When H_i near the SiO2/4H-SiC interface, polar (0001) and (000-1) faces (1.0 Å into the 4H-SiC from interface 1, the Si face, (0001), of 4H-SiC against SiO2, bonded to 1 C + 1 Si at charge +1, bonded to 3 Si at charge -1) is calculated with DFT-r2SCAN (remark: one site in one model; a metastable level in HSE06; its depth differs with its charge; the same calculation in HSE06 missed its lab check), the transition level above valence band of 4H-SiC (0/-1) is 0.94 eV.
When the reaction Al(CH3)2F* → Al(CH3)F* + CH3* on W(110) is calculated with harmonic transition-state theory on optB88-vdW//rev-vdW-DF2 (remark: the same calculation in rev-vdW-DF2 missed its lab check on barriers; no saddle, as the path falls straight to the products), the log10 of the backward rate constant in s⁻¹ (300 °C, per site at unit coverages) is 8.2 and the log10 of the reaction probability per collision from the gas (300 °C) is 0.0.
We ran r2SCAN ΔSCF on an In atom (neighbours O at 2.07, 2.07, 2.20, 2.23, 2.35 and 2.38 Å; nearest metal Zn at 3.21 Å; 2.74 Å from the defect) at interstitial H (charge +1; as a hydroxyl; nearest metals In at 2.6 Å, Zn at 2.6 Å, In at 2.7 Å, In at 3.1 Å and In at 3.2 Å) in amorphous oxide of In and Zn in the atomic ratio 2:1 (remark: not checked against measurements; a learned potential made the glass; includes a lasting rearrangement of the glass; without the cell's charged background, about 0.2 eV higher per unit of positive charge) and found that its core-level In 3d binding-energy shift (relative to its element's mean in the defect-free film) is -0.03 eV.
When S substituting for Al at the coincidence interface of Al-terminated θ-CuAl2(001) with O-terminated α-quartz SiO2(0001) (interfacial solute density of one atom per 1.08 nm², 3:5 surface cells in coincidence at 15°, SiO2 side strained by 3.5% and -0.4%) is calculated with DFT-r2SCAN (remark: not checked against measurements; an idealized interface, with no sites tried inside the SiO2; the partner has distorted), the segregation energy from a substitutional site in bulk CuAl2 (negative if bound) (most stable site) is -1.94 eV.